GGA-PBEsol gives a neutral calcium vacancy in As1 Ca1 Pt1 (P-6m2, hexagonal) (24-atom cell, from the pure elements) a defect formation energy of 3.97 eV.
GGA-PBEsol predicts that a neutral N interstitial in Sc5InN6 (Pmmm) (48-atom cell) has a net spin moment of the cell of 1 μB and a largest spin moment on one atom of 0.167 μB.
GGA-PBEsol gives the (010) surface of Bi3SeS3 (P21/m) (9.6 Å film) a surface energy of 0.31 J/m².
RPA@r²SCAN gives NaNbO3 (R3c) an energy of formation of -2.67 eV per atom. Measurements on NaNbO3 (orthorhombic, Pbcm) find a formation enthalpy of -1287 kJ/mol (298 K).
GGA-PBEsol predicts that Al6 Ta1(001) surface (I4/mmm, tetragonal) (14.3 Å film) has a density of states within about 0.2 eV of the Fermi level of 0.574 states/eV per atom.
r²SCAN+rVV10 predicts that Sc2Sb2SeS5 (Pm) has a mean electron mass of 0.72 electron masses.
r²SCAN predicts that aluminum diboride(10-11) surface (P6/mmm, hexagonal) (18.3 Å film) has a density of states within about 0.2 eV of the Fermi level of 0.090 states/eV per atom.
PET-OMAD-S (machine-learned potential) gives a neutral germanium vacancy in Al1 Ba1 Ge1 (P63/mmc, hexagonal) (48-atom cell, from the pure elements) a defect formation energy of 2.34 eV.
HISS predicts that the (100) surface of Rb5Au3O2 (Pbam) (14.6 Å film) has an electron affinity of 1.71 eV.
HSE gives magnesium cyanamide(110) surface (I-42d, tetragonal) (9.5 Å film) (remark: doubtful: the cells may differ in a second way, such as a distortion that only some of them made, so their differences needn't come from the stated change) an ionization potential of 7.09 eV.
MACE-MPA-0 (machine-learned potential) predicts that a tin atom occupying an arsenic lattice site (next to 1 Cs, 3 K and 7 Rb) in ordered Cs0.5Rb1.5KAs (P3m1, trigonal) (1 in 8) has a substitution energy of 1.06 eV.
r²SCAN+SOC predicts that Au1 Ta5(100) surface (Cmmm, orthorhombic) (3.4 Å film) (remark: doubtful: it includes the strain energy of another functional's geometry) has a surface energy of 2.71 J/m².
r²SCAN predicts that Cl substituting for O (2-fold site) in MgVO3 (Cmcm) (1 in 18) has a computed gap between filled and empty levels of 1.176 eV.
r²SCAN+rVV10 predicts that a neutral germanium vacancy in Co1 Ge2 Ru1 Sr1 (I-4m2, tetragonal) (25-atom cell) has a density of states within about 0.4 eV of the Fermi level of 0.536 states/eV per atom.
r²SCAN gives F2 Mn1 O1(010) surface (P21/c, monoclinic) (7.4 Å film) an electron affinity of 5.92 eV.
HSE predicts that neutral oxygen in an interstitial position in Au1 Co2 Te4 (I41/amd, tetragonal) (28-atom cell, from the pure elements) (remark: doubtful: it includes the strain energy of another functional's geometry) has a defect formation energy of -0.15 eV.
HSE predicts that ordered Mg0.2Cd0.8Se0.4Te0.6 (Cm, monoclinic) has a lattice constant a of 14.93 Å, a lattice constant b of 4.511 Å, a lattice constant c of 11.03 Å, a density of 5.221 g/cm³, a mean distance to the nearest neighbour of 2.692 Å and a β of the conventional cell of 119.7 °.
GGA-PBEsol gives Ag1 Cu2 Sn4 (R-3m, rhombohedral) a bulk modulus of 79 GPa.
r²SCAN+D3(BJ) predicts that 1T-hafnium disulfide (P-3m1, trigonal) has a mean electron mass of 0.61 electron masses.
BLYP predicts that F2 O1 Sb2 Sr2 Zr2(100) surface (I4/mmm, tetragonal) (4.3 Å film) has a work function of 2.51 eV.
rev-vdW-DF2 predicts that Ti substituting for Sc (next to 12 Al, 3 La and 1 Sc) in LaSc3Al8 (Cm) (1 in 9) (remark: doubtful: it includes the strain energy of another functional's geometry) has a substitution energy of 0.85 eV.
HSE gives Ni3 O6 Tl1(010) surface (C2/m, monoclinic) (8.4 Å film) (remark: doubtful: it includes the strain energy of another functional's geometry) a surface energy of 0.49 J/m².
vdW-DF gives a neutral sodium vacancy in Ir1 Na1 S2 (P-3m1, trigonal) (36-atom cell, from the pure elements) (remark: doubtful: it includes the strain energy of another functional's geometry) a defect formation energy of 1.83 eV.
r²SCAN predicts that Cd2 S2 Se2 Sn1 (P1, triclinic) has a mean electron mass of 0.18 electron masses.